| formula | symmetry | system | method | remark | result |
|---|---|---|---|---|---|
| clean (10-10)-oriented AlN surface | - | reaction GaCl3(g) → GaCl2* + Cl* (dissociative adsorption; GaCl2 goes to the N atom and Cl to the Al atom) at two top atoms that face each other across a trough (bare Al and bare N), 1.23 nm² surface cell | r²SCAN+rVV10 | other bonds change too | ZPE correction to the activation barrier, relative to the adsorbed state -0.01 eV; ZPE correction to the apparent activation barrier, measured from the separated reactants 0.01 eV; zero-point vibrational energy (ZPVE) correction to the reaction energy of the product relative to the separated reactants 0.01 eV |
| amorphous In-Ga-Zn oxide (In:Ga:Zn = 3:2:1) | - | O atom (bonded to 3 In and 1 Ga; 3.25 Å from the defect) at an O vacancy with one H 6.8 Å away (charge +1; as H on metal; the missing O was bonded to 2 In, 1 Ga and 1 Zn; the metals nearest to the vacant site are Zn at 1.9 Å, In at 1.9 Å, Ga at 2.3 Å, In at 2.5 Å and In at 3.4 Å) | LAK on r²SCAN geometries | such values missed their lab check; a learned potential made the glass; includes a lasting rearrangement of the glass | nuclear quadrupole coupling constant C_Q of ¹⁷O 1.85 MHz |
| CNH(ads) → CN(ads) + H(ads) on Al/Cu-terminated η2-CuAl(001) in the b < c < a axis setting | - | - | harmonic transition-state theory on RPBE//rev-vdW-DF2 | - | log10 k_fwd (s⁻¹) at 200 °C 9.3; log10 k_fwd (s⁻¹) at 300 °C 10.2; log10 k_fwd (s⁻¹) at 400 °C 10.9; base-10 logarithm of the per-site reverse rate constant in s⁻¹ at 300 °C and unit coverages 1.5 |
| reaction cyclo[CH(SiH)CHCHCHCH]* → cyclo[CH(Si)CHCHCHCH]* + H* on Ni/Si-terminated NiSi(010) (axes b < a < c) | - | - | r²SCAN+rVV10//rev-vdW-DF2 | not checked against measurements | energy of reaction with all species adsorbed separately -0.08 eV |
| non-crystalline In-Ga oxide of metal composition In:Ga = 2:1 | - | O atom (bonded to 3 In and 1 Ga at 1.89 to 2.46 Å), sample 5, generated by quenching, no defect introduced | HSE06 on r²SCAN geometries | such values missed their lab check; a learned potential made the glass | nuclear quadrupole coupling constant C_Q of ¹⁷O 1.44 MHz |
| gas-phase reaction HfCpCl3 + SiCl(OSiH3)3 → HfCl4 + Si(OSiH3)3(cyclo[CHCHCHCHCH]) | - | second reactant: a molecular model of a chloride; surface modeled: silica | transition-state theory with Eckart tunneling on r²SCAN-D4//ωB97X-D3(BJ) | not checked against measurements | log₁₀ of the rate coefficient in cm³ molecule⁻¹ s⁻¹ at 100 °C in the high-pressure limit -46.9; log₁₀ of the rate coefficient in cm³ molecule⁻¹ s⁻¹ at 200 °C in the high-pressure limit -40.7; log₁₀ of the rate coefficient in cm³ molecule⁻¹ s⁻¹ at 300 °C in the high-pressure limit -36.6; log₁₀ of the rate coefficient in cm³ molecule⁻¹ s⁻¹ at 400 °C in the high-pressure limit -33.7 |
| beta-gallia | - | beryllium on the gallium site paired with tin on the gallium site, charge +1, spin 1/2, on the Ga site with 4 O at a mean 1.84 Å and the Ga site with 6 O at a mean 2.00 Å, about Cs symmetry, nucleus: O with 1 Be at 1.95 Å and 2 Ga at 2.10 Å, with the most spin | r²SCAN on HSE06 geometries | in a test radical the isotropic part was over 25% off the all-electron value | isotropic part of the ¹⁷O hyperfine tensor -102 MHz; electron–nuclear dipolar coupling constant T for ¹⁷O (A∥ = A_iso + 2T) -124 MHz |
| bare (111)-oriented Ir | - | band of the Ir-O stretch of O bonded to Ir and Mo (one mode per cell) at the reacting site after the step MoOCl4 → MoOCl3* + Cl*, cell area 1.0 nm² | GGA-PBEsol | not checked against measurements; the product may have lower forms | IIR per cell (E ⊥ surface) 5.0 km/mol |
| Ru(0001) with 0.25 ML of O in hcp hollows, (2×2) | - | band of the W-O stretch of O bonded to Ru and W (one mode per cell) at the reacting site after the step WF6 → WF5* + F*, cell area 1.0 nm² | r²SCAN+rVV10 | not checked against measurements; the product may have lower forms | IIR per cell (E ⊥ surface) 28 km/mol |
| an O vacancy near the interface of orthorhombic HfO2(100) on amorphous SiO2 | - | 5.7 Å into the amorphous SiO2 from interface 1, at a site bonded to 2 Si | HSE | one site in one model; includes a wider rearrangement of the stack; this method missed its lab check; includes rebonding | configuration-coordinate difference ΔQ between the +2 and 0 charge states 11.8 amu^½ Å |
| non-crystalline In-Zn oxide of metal composition In:Zn = 1:5 | - | Zn atom (bonded to 5 O; 3.87 Å from the defect) at an O vacancy (charge 0; the missing O was bonded to 4 Zn; nearest metals Zn at 1.6 Å, Zn at 1.7 Å, Zn at 1.8 Å, Zn at 2.0 Å and Zn at 3.4 Å) | HSE06 on r²SCAN geometries | such values missed their lab check; a learned potential made the glass | ⁶⁷Zn quadrupolar coupling constant C_Q 12.2 MHz |
| H-terminated Ge(111) (one H per surface Ge atom) | - | etch step (*Ge)Si(OH)3 + HF(g) + H2O(g) → *GeH + H2O(g) + SiF(OH)3(g) (HF breaking the last Si-Ge back bond, with H2O as the proton's relay), 1.25 nm² surface cell | transition-state theory on HSE06-D3(BJ)//r²SCAN+rVV10 | r2SCAN+rVV10 missed its lab check on barriers | log₁₀ of the surface reaction rate constant k (s⁻¹) from the adsorbed state at 25 °C -9.8; log₁₀ of the surface reaction rate constant k (s⁻¹) from the adsorbed state at 250 °C -1.0; log₁₀ of the surface reaction rate constant k (s⁻¹) from the adsorbed state at 600 °C 3.6 |
| a shorted capacitor of polar (Pca21) Hf0.5Zr0.5O2 (001) between Ti-ended TiN(111) electrodes | - | 8 cation planes thick, ordered alloy, rock-salt TiN strained to fit the film, abrupt single-domain model, polarization counted from cubic fluorite, with 1/6 O added for each outermost cation at its top interface, at the bottom electrode | r²SCAN+rVV10 | this method missed its lab check; sensitive to spin; includes any change in the interface's bonding | ΔφBn on switching P from pointing toward the electrode to pointing away from it 0.56 eV; effective screening length 0.048 Å |
| a single Mg adatom at a close-packed step of V(110) | - | - | transition-state theory on PBEsol | the same calculation in r2SCAN+rVV10 missed its lab check on barriers; the search for paths was incomplete; a saddle lies slightly off the traced path | k_hop,down per path (T = 25 °C) 120 s⁻¹; k_hop,down per path (T = 100 °C) 14000 s⁻¹; k_hop,down per path (T = 250 °C) 3.4e+06 s⁻¹; k_hop,down per path (T = 400 °C) 7e+07 s⁻¹ |
| reduction [VOCl2(OH)(H2O)]⁻ + H2O + H⁺ + e⁻ = [VCl2(OH)2(H2O)2]⁻ in aqueous solution | - | - | ωB97M-V/SMD//B3LYP-D4 with 12 explicit outer waters | the method's mean absolute error on like measurements is 0.19 V | standard half-cell reduction potential versus SHE 0.67 V |
| Si(111), with one OH on each top Si atom | - | ordered monolayer of the silanetriol C8H20O3Si (O-H* + R-Si(OH)3 → O-Si(OH)2R* + H2O, R = octyl), 2-molecule cell, 3.13 molecules/nm² | optB88-vdW on rev-vdW-DF2 geometries | not checked against measurements; the silanes aren't cross-linked | per-molecule reaction energy ΔEr (from the uncoated surface and gaseous reactant, ΔEr < 0 favorable) -1.97 eV |
| gas-phase dissociation ScCl2(OSiMe3) → ScCl2 + OSiMe3 | - | - | ωB97M-V//ωB97X-D3(BJ) | not checked against measurements; unsure, as CCSD(T) disagrees | bond dissociation energy at 0 K 5.75 eV |
| initially bare Mo(110), then modified (added N: 1.2 per nm²) | - | recoil ejection of Mo from the surface, kick along the outward normal to the Mo atom, which has 10 Mo-Mo and 1 Mo-N bonds to the surface and lies 1.10 Å below the highest atom, 0.84 nm² cell at 0 K | r²SCAN+rVV10 on r²SCAN geometries | the same calculation in r2SCAN missed its lab check on differences between elements' cohesive energies | energy cost of removing a neutral molybdenum atom with all atomic positions fixed 7.56 eV |
| SiH3SiHSiH3* on Si-terminated NbSi2(10-12) precovered by CH3O* at 7.8 nm⁻² | - | surface cell area 1.53 nm² | rev-vdW-DF2 | this method missed its lab check on clean surfaces; the surface itself rearranges; the layer rearranges into a higher form than its reference, and a lower one may exist | formation energy ΔEf with respect to gaseous SiH4 and H2 0.65 eV |
| α-cristobalite SiO2(101) with 4.9 single silanols per nm² | - | W atom (in CH3F4W; bonded to 4 F and C, and to O of the surface) of the adsorbed product of the step O-WF5* + AlMe3 → O-WMeF4* + AlMe2F (earlier: WF6 binds at O-H and loses F as HF), coverage 0.61 per nm² | r²SCAN ΔSCF on r²SCAN+rVV10 geometries | not checked against measurements; the product may have lower forms; less sure, as electrons probably drifted into a level that the hole pulls down; less sure for a transition metal in a compound | W 4f7/2 XPS peak shift in binding energy, referenced to W with 6 bonded F neighbours in WF6 vapour -2.80 eV; final-state contribution to the W 4f7/2 core-level shift relative to W bonded to 6 F in gas-phase WF6 -1.39 eV |
| TiO2-terminated tetragonal SrTiO3(001), initially clean, with 0.8 HF nm⁻² adsorbed | - | 1.21 nm² surface cell | r²SCAN+rVV10 | from a provisional projection | mean H-O ICOHP for added H bonded to 1 O -9.45 eV; ICOBI_avg (H–O) for added H with 1 H–O bonds 0.78 |
| β-phase Si3N4 (10-10) surface with areal densities of 4.5 NH2/nm² and 4.5 NH/nm² | - | gain peak (mostly the antisymmetric C-H stretch of CH3 bonded to N; the lower in wavenumber of 2 such) in the infrared difference spectrum (after less before, reacting groups only, field normal to the surface, 20 cm-1 line width) of the step N-H* + Hf(NMe2)4 → N-Hf(NMe2)3* + HNMe2, cell area 1.3 nm² | r²SCAN+rVV10 | such values missed their lab check in r2SCAN+rVV10; the product may have lower forms | ω_harm 2881 1/cm |
| C-doped GaP (F-43m, 3.9×10²⁰ cm⁻³, 1.56% of P sites substituted) | - | non-SOC calculation, ordered array of neutral impurities, host at its undoped r2SCAN lattice constants | LAK on r²SCAN geometries | not checked against measurements | undoped-host L-valley offset EL − Ec 0.229 eV; L-valley energy shift with respect to the CB edge due to doping -0.028 eV; undoped-host Γ-valley offset EΓ − Ec 0.660 eV; dopant-induced change in the offset of the zone-center conduction valley from the band edge -0.055 eV |
| ordered AlSb0.125As0.875 | F-43m | hafnium on the aluminum site, ordered-alloy host, Wyckoff position 16e, coordinated by 4 As atoms (mean bond length 2.48 Å), elemental reservoirs | rev-vdW-DF2 with HSE06 band edges | not checked against measurements | energy of defect formation with the Fermi level at the gap centre 0.94 eV; defect charge state q (EF at midgap) 1 e |
| first transition state in the aqueous cleavage of the Ge-Ge bond of Ge(GeH3)(OH)F-GeH3 (a cluster model of germanium) by HF | - | 3 further explicit waters, etchant at 1 mol/L, associative path; at this point: Ge-F forms and H transfer | B3LYP-D4/C-PCM | - | interatomic distance r(Ge-Ge) for the bond to the departing group 2.443 Å; modulus of the imaginary frequency ωi 127 1/cm; germanium–fluorine separation along the forming bond 2.438 Å; entering group–reaction centre–leaving group angle 79 deg |
| polar orthorhombic Hf0.5Zr0.5O2 (space group 29) with cation-site Sc at 12.5% and compensating O vacancies on 3.12% of the O sublattice | - | (001) film, +2% biaxial strain, Hf14Zr14Sc4O62 SQS cell, homogeneous polarization switching via the tetragonal phase | r²SCAN+rVV10 | this method missed its lab check; the tetragonal structure is distorted; real films switch at far lower fields | intrinsic coercive field for forward switching, from the steepest slope of the energy path 6.7 MV/cm; theoretical intrinsic coercivity from the steepest slope of the polarization-reversal path, backward 5.6 MV/cm |
| zinc-blende ZnS | - | antisite sulfur on the zinc sublattice, minimum-energy configuration at every charge state | HSE | not checked against measurements | formation energy relative to the unstrained crystal at -1.5% hydrostatic volume strain, defect charge 0 71 meV; formation energy relative to the unstrained crystal at +1.5% hydrostatic volume strain, defect charge 0 -76 meV; formation energy relative to the unstrained crystal at -2% biaxial strain in the (001) plane, most stable orientation, defect charge 0 -52 meV; formation energy relative to the unstrained crystal at +2% biaxial strain in the (001) plane, most stable orientation, defect charge 0 -156 meV; E_form(ε = -1%) − E_form(ε = 0), uniaxial σ ∥ [110], q = 0, lowest-energy orientation -53 meV; E_form(ε = +1%) − E_form(ε = 0), uniaxial σ ∥ [110], q = 0, lowest-energy orientation -40 meV |
| Ni3Si (trinickel silicide) | Pm-3m | He at a vacancy trap on the Ni sublattice, 8 Ni and 4 Si around the helium atom | r²SCAN | not checked against measurements | ZPE-uncorrected E_bind(He_i–vacancy) with attraction taken as positive 2.97 eV; binding energy Eb between the vacancy and the He interstitial (zero-point vibrations included, positive if binding is favourable) 2.97 eV |
| gaseous GeF3(NH2) | - | name: aminotrifluorogermane | binary-encounter-Bethe (BEB) theory on Hartree-Fock orbitals with an ωB97M-V threshold | this method missed its lab check | maximum total electron-impact ionization cross section 7.29 Å² |
| Ta3N5 in non-crystalline form | - | one He atom, at one cell's bottleneck, in a ring of 5 Ta and 5 N atoms, centred 1.65 Å from the nearest atom of the undisturbed glass, closest contact He to Ta 2.02 Å, at the transition state | r²SCAN+rVV10 | a learned potential made the glass; bonds of the glass change | maximum guest harmonic frequency in the frozen-host approximation 800 1/cm; guest harm. vib. freq. (2nd highest, glass fixed) 720 1/cm |
| aqueous cleavage of the Si-O bond of Si(OH)3-OC(O)CH3 (a cluster model of deposited SiO2) by water (helped by H3PO4) | - | 1 M etchant, 3 more waters treated explicitly, associative channel | ωB97M-V/SMD//B3LYP-D4 | this method missed its lab check; no saddle was found, so a constrained structure stands in for it | Eel(TS1, Si-O formation) − Eel(separated reactants) -35.9 kJ/mol |
| non-crystalline In-Zn oxide of metal composition In:Zn = 5:1 | - | O atom (bonded to 3 In and 2 Zn; 3.33 Å from the defect) at an O vacancy (charge +2; the missing O was bonded to 4 In; nearest metals In at 2.4 Å, In at 2.4 Å, In at 2.5 Å, In at 2.6 Å and Zn at 3.7 Å) | r²SCAN | such values missed their lab check; a learned potential made the glass | nuclear quadrupole coupling constant C_Q of ¹⁷O 2.70 MHz; quadrupole asymmetry parameter η 0.66 |